Simulation summary

With r2SCAN+rVV10, we obtain for the reaction Ca-O + HF → Ca-F + H-O of one molecule with one Ca-O bond in amorphous phase of CaMgSi₂O₆ (at one 2.36 Å bond picked as typical, with the attacked Ca bonded to 6 O, and the leaving O to 1 Si, 1 Mg and 1 Ca at angles of 104° and 129° to the bond, at the transition state) (remark: a learned potential made the glass; other bonds change too; the attacked bond doesn't fully break) a Bader charge on the attacked Ca atom of 1.63 e, a Bader charge on the leaving O atom of -1.54 e, a Bader charge of the fluorine from the molecule of -0.86 e and a Bader charge of the transferred hydrogen of 0.69 e.